Calculated properties

## Mg2Pb2Zn3S7 (space group Cm), keeping the Mg2Cd2Zn3S7 lattice
DFT (r2SCAN) results
mean distance to the closest neighbouring atom: 2.389 angstrom
average distance from the Pb site to its 4 nearest neighbors: 2.853 angstrom